Zn-doped SrTiO₃ perovskite (1 Zn replacing Sr per 4 f.u.) (stress-free, space group Pm) was studied in r2SCAN+rVV10 (remark: not checked against measurements), where its mean distance between zinc and its coordinating neighbours equals 2.063 Å, its shortest Zn bond length equals 2.007 Å, its ECoN(Zn) equals 4.1, its largest deviation of Zn from its ideal lattice site equals 0.76 Å, its mean distance between strontium and its coordinating neighbours equals 2.630 Å and its shortest Sr bond length equals 2.452 Å.
Within scalar-relativistic r2SCAN, an isolated neutral Nb–Pd atom pair (lowest unrestricted SCF solution located) is found to have a net number of unpaired spins at a separation of 0.3 Å of 1, a net number of unpaired spins at a separation of 0.35 Å of 3, a net number of unpaired spins at a separation of 0.4 Å of 1, a net number of unpaired spins at a separation of 0.5 Å of 5, a net number of unpaired spins at a separation of 0.6 Å of 5 and a net number of unpaired spins at a separation of 0.7 Å of 3.
the dissociation of cyclo[C(CH₃)(SiH₂)CHCHCHCH]* into cyclo[C(CH₃)(SiH)CHCHCHCH]* and H* on the Si-terminated PtSi(011) surface (axes b < a < c) was studied in optB88-vdW//rev-vdW-DF2 (remark: the same calculation in rev-vdW-DF2 missed its lab check; the saddle has no imaginary mode on a rigid slab), where its activation energy from the adsorbed reactant equals 0.77 eV.
Within HSE06 on r2SCAN geometries, an O atom (bonded to 2 In and 1 Ga at 1.81 to 2.22 Å) in amorphous InGaZnO_x (In/Ga/Zn molar ratio 2/1/1) (sample 4, generated by quenching, no defect introduced) (remark: such values missed their lab check; a learned potential made the glass) is found to have a C_Q(¹⁷O) of 5.05 MHz.
Within TASK, a Si dangling bond (backed by three Si) near the interface of HfO2/SiO2 on Si(001) (model 2) (interface 1 (SiO₂ on the upper Si(001) face), 0.8 Å into the Si) (remark: one site in one model; the same calculation in HSE06 failed its lab check) is found to have an effective correlation energy U (negative for negative-U behavior), charge state 0 of 0.80 eV.
Within TASK on r2SCAN geometries, P6_3mc ZnO with a substitutional F_O concentration of 5.9×10²⁰ cm⁻³ (1.39% of O sites) (neutral dopants arranged periodically, fixed undoped r2SCAN cell, without spin-orbit interaction) (remark: the same calculation in HSE06 missed its lab check) is found to have a calculated band-gap change ΔE_g for jellium electron doping of the pure host to the same carrier concentration of -0.029 eV, an increase in the optical gap ΔE_g,opt (undoped host, equal electron density in jellium) of 0.857 eV, an electron optical mass in the jellium-doped pure host at equal carrier density of 0.397 m₀ and an unscreened plasma energy ħω_p of the undoped host at the same electron density in jellium of 1.43 eV.
Within dielectric-dependent range-separated hybrid r2SCAN, tin atom replacing tungsten next to a missing sulfur atom in a free-standing 2H-WS₂ monolayer (remark: such values missed their lab check) is found to have a (-2/-1) thermodynamic transition level above the valence band edge of 2.58 eV, a (-2/-1) thermodynamic transition level below the conduction band edge of 0.34 eV and a (-1/-2) charge transition level relative to the vacuum level of -3.85 eV.
Within r2SCAN + Boltzmann transport with electron-phonon scattering, α-Pt₃Nb (a < c < b) (remark: this method missed its lab check on Hall coefficients for a constant mean free path; so anisotropic that a polycrystal's value can lie far from the mean) is found to have a low-field ordinary Hall constant at 295 K for a field applied along the a direction (positive if hole-like) of 12.1 ×10⁻¹⁰ m³/C, a 295 K ordinary Hall coeff. (low field, B along b, − for electrons, + for holes) of 9.43 ×10⁻¹⁰ m³/C, an ordinary weak-field Hall coefficient at 295 K with the field along the c axis (negative for electron-like carriers) of 5.92 ×10⁻¹⁰ m³/C, a directional mean of the ordinary Hall coefficient for ω_cτ ≪ 1 at 295 K (R_H < 0 for electrons) of 9.14 ×10⁻¹⁰ m³/C and a phonon-limited Hall mobility at 295 K from direction-averaged transport coefficients of 25 cm²/(V s).